Calculated properties

Experimentally, CoSi (P213) has a formation enthalpy of -24 kcal/mol, or -0.52 eV/atom (FeSi type). RPA@PBEsol//rev-vdW-DF2 gives B20 cobalt monosilicide (remark: not checked against measurements; counts from a ferromagnet, for which the RPA is doubtful) a formation energy of -0.50 eV/atom. PBE0-D3(BJ)//ωB97X-D3(BJ) gives the gas-phase dissociative electron attachment e⁻ + SiH3(vinyl) → SiH2(vinyl)⁻ + H (remark: not checked against measurements) a thermochemical threshold energy at 0 K of 2.38 eV. PBE0-D3(BJ)//ωB97X-D3(BJ) gives the gas-phase dissociative electron attachment e⁻ + Hf(tBu)(OMe)3 → Hf(OMe)3⁻ + tBu (remark: not checked against measurements) a thermochemical threshold energy at 0 K of 2.45 eV. r²SCAN ΔSCF on r²SCAN+rVV10 geometries predicts that a C atom (in C5H5Ru; bonded to H, 2 C and Ru; one of 5 alike) of the adsorbed product of the step RuCp2 → Ru(C5H5)* + C5H5* on Ir(111) (clean surface) (at a coverage of 0.98/nm²) (remark: its lab check passed, but had no case like this; the product may have lower forms) has a core-level C 1s binding energy (from the Fermi level, calibrated to one measured line) of 284.52 eV. r²SCAN-D4//ωB97X-D3(BJ) gives gaseous Ru(C6H6)(chd) (name: (benzene)(1,3-cyclohexadiene)ruthenium) (remark: not checked against measurements) a vertical ionization energy of 6.78 eV and an adiabatic ionization energy of 6.22 eV. ωB97X-D3(BJ) predicts that the transition state of the gas-phase ligand exchange Pt(acac)2 + AlH3 → PtH(acac) + AlH2(acac) (singlet path; acac: acetylacetonate) has a Pt-O distance (breaking bond) of 2.00 Å, a Pt-O Mayer bond order (breaking bond) of 0.73, a Al-H distance (breaking bond) of 1.65 Å, a Al-H Mayer bond order (breaking bond) of 0.76, a Pt-H distance (forming bond) of 2.08 Å and a Pt-H Mayer bond order (forming bond) of 0.20. PBE0-D3(BJ)//ωB97X-D3(BJ) gives the gas-phase dissociative electron attachment e⁻ + TaCl2(OEt) → TaCl2 + OEt⁻ (remark: not checked against measurements; a ground state's spin is unsure) a thermochemical threshold energy at 0 K of 3.38 eV. PBE0-D3(BJ) predicts that gaseous TeMe(OH) has a dipole moment of 1.84 D, a HOMO energy of -5.98 eV, a computed HOMO-LUMO gap of 4.51 eV, a zero-point energy of 131.2 kJ/mol, a standard entropy at 298 K of 315 J/(mol K) and a harmonic wavenumber of the strongest infrared band of 3886 cm-1. PBE0-D3(BJ)//ωB97X-D3(BJ) predicts that the gas-phase dissociative ionization e⁻ + GaMe(Me-amd) → Ga(Me-amd) + CH3⁺ + 2 e⁻ (Me-amd: N,N'-dimethylacetamidinato) (remark: not checked against measurements) has a thermochemical threshold energy at 0 K of 11.31 eV. ωB97X-D3(BJ) gives the TS of the protolysis ScCl$_3$(g) + HCOOH(g) → Sc(HCOO)Cl$_2$(g) + HCl(g) (singlet pathway) a magnitude of the imaginary frequency of 213 cm-1 and a total Hirshfeld charge on the first reactant's atoms of 0.05 e. r²SCAN + Boltzmann transport with a constant relaxation time predicts that NaCl-type tin monophosphide (structure optimized with r2SCAN) (remark: this method missed its lab check on Hall coefficients for a constant mean free path) has an ordinary weak-field Hall coefficient at 295 K (negative if electron-like) of -1.92 ×10⁻¹⁰ m³/C. Experiment gives TiN (Fm-3m) a work function of 3.74 eV (approximate value). RPBE on rescaled PBEsol geometries gives the (375) surface of TiN (Fm-3m) (unreconstructed, vicinal to N-ended (111), second lowest-energy edge termination in PBEsol at midway chemical potentials, whose least coordinated atom is N with 2 neighbours, stoichiometric) (remark: not checked against measurements) a work function of 6.12 eV. rev-vdW-DF2 gives the B_Si defect 0.3 Å beneath the Ni/Si-terminated (111) surface of NiSi (indexed with b < a < c) a height of B above the clean surface's top atoms of -0.64 Å, a displacement of B from the lattice site of 0.57 Å, a distance from B to the nearest Ni of 1.96 Å, a distance from B to the nearest Si of 2.21 Å, a Bader charge of B of -0.24 e and a largest displacement of a host atom of 0.60 Å. r²SCAN+rVV10 predicts that the etch step (*O)3SiF + CF2(g) → (*O)2SiF-CF2-*O (CF2 inserting into the Si-O back bond) on (101)-oriented SiO$_2$ in the alpha-cristobalite phase with 4.9 surface F atoms per nm² (supercell cross-section 1.63 nm²) has a length of the new Si-C bond in the product of 1.90 Å and a length of the new O-C bond in the product of 1.37 Å. r²SCAN+rVV10 gives the (10$\bar{1}$0) 180° domain wall in wurtzite Al$_{0.833}$Mg$_{0.111}$Ta$_{0.056}$N (IDB* (zigzag) domain wall, one random supercell of 216 sites, no configurational averaging) a lattice constant a (of a single domain) of 3.156 Å and a lattice constant c (of a single domain) of 4.999 Å. LC-ωPBE-D3(BJ)/SMD//B3LYP-D4 with no outer waters gives the aqueous conversion of [Sr(C5H7O2)(H2O)6]⁺ (dodecahedral, singlet, ligand bound by 2 carbonyl O) to [Sr(C5H7O2)(H2O)5]⁺ (pentagonal bipyramidal, singlet, ligand bound by 2 carbonyl O) (balanced by liquid water; ligand, in any protonation state: acetylacetonate) (remark: not checked against measurements) a standard Gibbs energy change at 25 °C of 1.1 kJ/mol. r²SCAN+rVV10 gives polar orthorhombic (Pca21) ZrO2 with Sc on 9.38% of the cation sites and V on 9.38% of the cation sites (stress-free, one quasi-random Zr26Sc3V3O64 cell, single domain, axis 1 the long one and 3 along the polarization as counted from fluorite) (remark: not checked against measurements) a piezoelectric constant d31 of -2.2 pm/V, a piezoelectric constant d32 of -1.8 pm/V, a piezoelectric constant d15 of 7.6 pm/V and a piezoelectric constant d24 of 5.0 pm/V. r²SCAN+rVV10 predicts that the originally adsorbate-free (111) facet of bixbyite Y$_2$O$_3$ after an uptake of 0.5 HF per nm² (1.94 nm^2 surface supercell) has a shift of the vacuum level from the unmodified surface (against the potential deep in the slab) of -0.15 eV. HSE gives monoclinic P21/c HfO$_2$ with 9.38% cation-site Ni doping and 4.69% of O sites vacant for charge compensation (zero stress, one Hf$_{29}$Ni$_3$O$_{61}$ special quasirandom structure (SQS)) (remark: not checked against measurements; an electronic state is unsure) a shortest edge of the pseudocubic cell of 5.136 Å, a middle edge of the pseudocubic cell of 5.142 Å and a longest edge of the pseudocubic cell of 5.296 Å. PBEsol + dilute-defect thermodynamics predicts that the Rh vacancy (V$_{Rh}$) in cubic rhodium silicide (P2$_1$3) (remark: not checked against measurements) has an effective formation energy at low temperature (stoichiometric crystal) of 1.29 eV. ωB97M-V//ωB97X-D3(BJ) predicts that the gas-phase dissociation ZnCl2(SMe2)⁻ → ZnCl(SMe2)⁻ (as loosely held pieces) + Cl (remark: not checked against measurements) has a dissociation energy at 0 K of 3.32 eV. transition-state theory on ωB97M-V//r²SCAN+rVV10 predicts that the reaction OctSH → C8H17S* + H* (by S-H scission, opening one of the surface's Si-N bonds; OctSH = 1-octanethiol) on amorphous Si$_3$N$_4$ film surface with NH$_2$ and NH site densities of 4.3 and 4.3 nm⁻², respectively (supercell area 2.33 nm², p$_{gas}$ = 10 Pa) (remark: r2SCAN+rVV10 missed its lab check on sticking probabilities; its edge-sharing tetrahedra may be unusually reactive; one patch of a glass that a learned potential made; the slab has a lower form; with estimated vibrations) has a log10 of the rate constant of the reaction from the adsorbed state in s⁻¹ (250 °C) of 0.7. harmonic transition-state theory on RPBE//rev-vdW-DF2 predicts that the conversion of adsorbed MoO$_2$Cl$_2$ and adsorbed hydrogen into adsorbed MoO$_2$Cl and adsorbed HCl on Mo(111) (remark: probably too high; only an estimate, as no saddle converged; a reactant or product has no intact minimum) has a log10 of the forward rate constant in s⁻¹ (200 °C, per site at unit coverages) of -11.5, a log10 of the forward rate constant in s⁻¹ (300 °C, per site at unit coverages) of -6.8 and a log10 of the forward rate constant in s⁻¹ (400 °C, per site at unit coverages) of -3.5. HSE gives O-vacancy defect near the interface between Si$_4$O$_5$N$_2$ and Si(001) (0.8 Å into the amorphous Si4O5N2 from interface 1, total charge 0, reaction: among the atoms of Si-Si + H2, a step that breaks H-H and forms Si-H and Si-H) (remark: one path at one site in one model; a more direct path may be much lower; not checked against measurements) an energy of the transition state relative to the neutral site alone and H2 in the gas of 1.14 eV. ωB97M-V/C-PCM//B3LYP-D4 with no outer waters and a literature proton hydration energy predicts that the aqueous equilibrium [Si(C6H4O2)2(OH)]⁻ + H2O ⇌ [Si(C6H4O2)2(OH)2]²⁻ + H⁺ (ligand, in any protonation state: catecholate) (remark: the same calculation in ωB97M-V/SMD missed its lab check) has a pKa at 25 °C of 16.6. PBE0-D3(BJ)/SMD//B3LYP-D4 predicts that F⁻-induced Si–H bond scission in the SiGe model cluster SiH(GeH$_3$)$_2$–H in water (3 extra explicit H2O, [etchant] = 1 M, associative pathway) (remark: this method missed its lab check) has a Gibbs energy barrier at 25 °C (largest rise from the reactants or any minimum reached first) of 114.5 kJ/mol and a log10 of the Eyring rate per bond in s⁻¹ (25 °C, 1 mol/L of etchant) of -7.3. scalar-relativistic CCSD(T) predicts that an isolated Cu⁰–Pt⁰ atom pair (collision treated classically, repulsive wall only, lowest state found, as a function of relative translational energy) (remark: not checked against measurements; less sure, as one determinant describes the pair poorly) has a momentum-transfer cross section (at 100 eV) of 4.38 Å². harmonic transition-state theory on r²SCAN+rVV10//rev-vdW-DF2 predicts that splitting of chemisorbed CH$_2$NH into adsorbed CH$_2$N and a hydrogen adatom on Al-terminated θ-CuAl$_2$(001) (remark: the same calculation in rev-vdW-DF2 missed its lab check on barriers) has a log10 of the forward rate constant in s⁻¹ (200 °C) of -1.7, a log10 of the forward rate constant in s⁻¹ (300 °C) of 1.0, a log10 of the forward rate constant in s⁻¹ (400 °C) of 2.8, a log10 of the backward rate constant in s⁻¹ (300 °C, per site at unit coverages) of 5.6 and a log10 of the reaction probability per collision from the gas (300 °C) of 0.0. GGA-PBEsol gives polar orthorhombic (Pca21) ZrO$_2$ with Te on 3.12% of the cation sites (stress-free, one SQS (Zr$_{31}$TeO$_{64}$), homogeneous switching, polar layers become spacers and spacers become polar) (remark: not checked against measurements) an energy of the reversed state relative to the start, with the dopants left in place of 0.0 meV per formula unit and a spontaneous polarization (half the charge switched along c) of 52.5 μC/cm². HSE gives a single Cr atom adsorbed on a suspended 2H-MoSe$_2$ monolayer a most stable charge with Fermi level in mid gap of 1 e, a highest stable charge of 1 e and a lowest stable charge of 0.00 e. transition-state theory on optB88-vdW//r²SCAN+rVV10 gives HfCl4 adsorbed on a full inhibitor layer of butanethiol (bound by BuSH → C4H9* + S* + ½ H2; 2.7 per nm²), less one molecule per cell, on bare W(110) slab (simulation cell cross-section 1.48 nm²) (remark: not checked against measurements; with estimated vibrations) a Arrhenius activation energy of molecular desorption (250 °C) of 1.87 eV, a log10 of the rate constant of molecular desorption in s⁻¹ (150 °C) of -4.0, a log10 of the rate constant of molecular desorption in s⁻¹ (250 °C) of 0.3 and a log10 of the rate constant of molecular desorption in s⁻¹ (350 °C) of 3.2. LAK on r²SCAN geometries predicts that an In atom (bonded to 5 O; to 6 O without the defect; 2.56 Å from the defect) at an O vacancy (charge +2; the missing O was bonded to 2 In and 1 Ga; nearest metals Ga at 2.4 Å, In at 2.6 Å, Ga at 3.2 Å, In at 3.3 Å and Zn at 3.4 Å) in amorphous In-Ga-Zn-O (In:Ga:Zn = 3:1:2) (remark: such values missed their lab check, which had only other elements; a learned potential made the glass; the sign means little, as η is near 1) has a quadrupole coupling C_Q of ¹¹⁵In of 168 MHz.